We ran PBEsol on YRu2B2 [I4/mmm] and found that its fully quasi-harmonic average linear thermal expansivity at room temperature using the PBEsol functional is 5.2 ppm/K and its proportion of the expansion from γ > 0 modes offset by γ < 0 modes at room temperature in PBEsol is 14 %.
We ran PBEsol, fully quasi-harmonic on ZrMoC2 [P63/mmc, #194] and found that its fully quasi-harmonic average linear thermal expansivity at room temperature using the PBEsol functional is 4.5 ppm/K.
When SrTl3 [Pm-3m] is calculated with PBEsol, the fully quasi-harmonic average linear thermal expansivity at room temperature using the PBEsol functional is 45.2 ppm/K, the proportion of the expansion from γ > 0 modes offset by γ < 0 modes at room temperature in PBEsol is 0.0 % and the adiabatic compression heating coefficient at room temperature calculated with PBEsol is 19.8 K/GPa.
We ran PBEsol on Ac4Rh3 [I-43d, #220] and found that its fully quasi-harmonic average linear thermal expansivity at room temperature using the PBEsol functional is 15.0 ppm/K and its fraction of the positive expansion contribution compensated by NTE modes (mode Grüneisen parameter γ_i < 0) at room temperature, calculated with PBEsol is 0.0 %.
We ran PBEsol on SrB2C6 [Fmm2, #42] and found that its fully quasi-harmonic average linear thermal expansivity at room temperature using the PBEsol functional is 3.4 ppm/K, its proportion of the expansion from γ > 0 modes offset by γ < 0 modes at room temperature in PBEsol is 26 % and its isochoric thermal pressure coefficient γ_V (PBEsol, 300 to 1000 K) is 1.32 MPa/K.
When Li2CaIn [Fm-3m, #225] is calculated with PBEsol, the fully quasi-harmonic average linear thermal expansivity at room temperature using the PBEsol functional is 35.1 ppm/K and the proportion of the expansion from γ > 0 modes offset by γ < 0 modes at room temperature in PBEsol is 0.0 %.
When CaHg3 [Pm-3m, #221] is calculated with PBEsol, the fully quasi-harmonic average linear thermal expansivity at room temperature using the PBEsol functional is 48.5 ppm/K, the proportion of the expansion from γ > 0 modes offset by γ < 0 modes at room temperature in PBEsol is 0.0 % and the adiabatic compression heating coefficient at room temperature calculated with PBEsol is 16.5 K/GPa.
When PaBO4 [I41/amd, #141] is calculated with PBEsol, fully quasi-harmonic, the fully quasi-harmonic average linear thermal expansivity at room temperature using the PBEsol functional is 4.9 ppm/K.
When Mg2Pd5CdPb2 [I4/m, #87] is calculated with PBEsol, the fully quasi-harmonic average linear thermal expansivity at room temperature using the PBEsol functional is 21.8 ppm/K and the proportion of the expansion from γ > 0 modes offset by γ < 0 modes at room temperature in PBEsol is 0.0 %.
When CuSe [F-43m, #216] is calculated with PBEsol, fully quasi-harmonic, the fully quasi-harmonic average linear thermal expansivity at room temperature using the PBEsol functional is 5.0 ppm/K.
We ran PBEsol on Ge2P [F-43m, #216] and found that its fully quasi-harmonic average linear thermal expansivity at room temperature using the PBEsol functional is 6.3 ppm/K and its proportion of the expansion from γ > 0 modes offset by γ < 0 modes at room temperature in PBEsol is 10 %.
When YCdTlPb [Pmmm, #47] is calculated with PBEsol, the fully quasi-harmonic average linear thermal expansivity at room temperature using the PBEsol functional is 21.9 ppm/K, the proportion of the expansion from γ > 0 modes offset by γ < 0 modes at room temperature in PBEsol is 0.0 % and the mismatch of mean α_L(300 K) with 21 × 10⁻⁶ K⁻¹ (DFT-PBEsol) is 1.8 ppm/K.